Calculations on Ga₂Au₂C₃ in R3m with revTPSS yield a density of states within about 0.2 eV of the Fermi energy of 0.400 states/eV per atom. Calculations on Pt₂ScSi₂ in I4/mmm with DFT-PBEsol yield a density of states within about 0.2 eV of the Fermi energy of 0.547 states/eV per atom. Calculations on ordered In₀.₅GaAl₀.₅PN in P2 (+2% uniaxial strain along [010]) with PET-MAD-S 1.6 (machine-learned potential) yield an atomic volume of 16.5 A^3/atom. Calculations on Ga₂LaAg₃O₆ in C2/m (+1% uniaxial strain along [100]) with PET-OMat-S (machine-learned potential) yield an atomic volume of 14.6 A^3/atom. With LAK, we obtain for AlGaIn₄N₆ in P3 an effective mass of electrons of 0.12 m_0. Calculations on AgZrSi₂ in P4/nmm with DFT (r2SCAN) yield a formation energy per atom of -0.35 eV atom⁻¹. Calculations on Ir₃PuB₂ in P6/mmm (+1.6% biaxial strain in the (0001) plane) with DFT (LDA) yield a density of states within about 0.2 eV of the Fermi energy of 1.188 states/eV per atom, a DOS spin polarization near E_F of 91.33 % and a max. atomic spin moment m_s of 4.812 μ_B. With HSE06+BSE, we obtain for Ca₅SrSe₆ in C2/m an index of refraction n at a wavelength of 589 nm accounting for electron-hole attraction of 2.522.